First-principles data

MnRh5In4 in P4/mmm was studied in DFT-PBEsol, where its lattice parameter a equals 3.155 angstrom, its c-axis length equals 15.75 angstrom, its crystallographic density Dx equals 10.90 g cm⁻³, its mean NN distance equals 2.715 angstrom and its shortest interatomic distance equals 2.654 angstrom. Within HSE12s, VWRh6 in P-6m2 is found to have a density of states N(E) averaged over approximately EF ± 0.4 eV of 0.549 states/eV per atom. Within DFT-PBEsol, the BaMoO4 (100) surface in P2_1/m (film thickness 13.8 Å) is found to have an electron affinity χ of 2.1 eV. the Y5N (11-20) surface in R-3m (film thickness 3.5 Å) was studied in HSEsol, where its density of states N(E) averaged over approximately EF ± 0.2 eV equals 1.046 states/eV per atom. CoCu in R-3m was studied in EAM (force field), where its minimum optical phonon frequency ω_min at the Γ point (imaginary modes negative) equals 81.36 cm^-1. Within DFT-PBEsol, the TaIr (100) surface in Pmma (film thickness 20.6 Å) is found to have a vacuum work function of 4.5 eV. A neutral missing Zn atom (site 2 of 3) in Ag6Zn6Sn in C2/m (simulation box of 26 atoms) was studied in r²SCAN+SOC, where its density of states N(E) averaged over approximately EF ± 0.4 eV equals 0.283 states/eV per atom. Within optB88-vdW, a neutral P-on-Rh antisite in LaRhPF in P4/nmm (32-atom cell) is found to have a density of states N(E) averaged over approximately EF ± 0.4 eV of 0.408 states/eV per atom. Within HSEsol, Cd replacing Hg in a sheet of HgI2 (1 in every 8 substituted) is found to have an electron affinity χ of 4.0 eV. Within r²SCAN+rVV10, CuMnBiSe3 in P2_1/m (remark: not the ground state) is found to have a largest on-site spin moment of 4.446 Bohr magnetons. Within DFT-HSE06, the SrPSe3 (100) surface in P2_1/c (film thickness 11.5 Å) is found to have a valence band maximum below the vacuum level of 5.9 eV. Within r²SCAN+D3(BJ), the Ca6Zn5Sn (100) surface in Immm (film thickness 7.7 Å) is found to have a vacuum work function of 3.2 eV. Within DFT-HSE06, the (110) surface of Sr2Mn2SnO8 in C2/m (10.4 Å film) is found to have a valence band maximum below the vacuum level of 5.9 eV. Within BEEF-vdW, the Fe6PtPdNi2 (110) surface in P4mm (film thickness 7.5 Å) (remark: doubtful: it includes the strain energy of another functional's geometry) is found to have a surface energy of 2.0 J/m². A neutral missing Bi atom in InBi in I4/m (in the indium-rich limit, using a cell of 24 atoms) was studied in PET-OMAD-S (machine-learned potential), where its E_f equals 0.6 eV. Hf replacing Ti (site 3 of 5) in Ti5V3Al2N6 in P3m1 (20% Hf doping) was studied in r²SCAN+SOC, where its density of states N(E) averaged over approximately EF ± 0.4 eV equals 0.505 states/eV per atom. Within DFT-r2SCAN, the Y2S3 (010) surface in Pnma (film thickness 3.8 Å) is found to have a valence band maximum below the vacuum level of 6.7 eV. Within DFT-PBEsol, Ru6CuIr2Co6 in Cm (remark: not the ground state) is found to have a crystallographic density Dx of 12.75 g cm⁻³, a mean NN distance of 2.524 angstrom, a lattice parameter a of 4.499 angstrom, a lattice parameter b of 7.789 angstrom, a c-axis length of 10.57 angstrom and a lattice parameter β (conventional cell) of 98.13 degrees. CsRb3Se12 in P1 was studied in DFT-PBEsol (remark: doubtful: it relaxed to a cell whose proportions differ from the given one's by over 8%), where its formation energy per atom equals -0.5 eV per atom. Within DFT-r2SCAN, Al replacing Ge (site 4 of 8) in SnGe8Si in R3m (1 in every 24 substituted) is found to have a density of states N(E) averaged over approximately EF ± 0.4 eV of 0.110 states/eV per atom. Within MS0, ZrGeO4 in I4_1/amd is found to have an electron band mass of 0.60 m_0. SrV3O7 in Pmmn was studied in DFT-PBEsol, where its largest on-site spin moment equals 0.736 Bohr magnetons. The (110) surface of CrMn2Ga in P4/mmm (8.0 Å film) was studied in DFT-PBEsol (remark: doubtful), where its vacuum work function equals 4.8 eV. Within LDA+U, a sheet of Ta2Cr2O11 in R-3m (1-layer) is found to have an electron band mass of 0.68 m_0.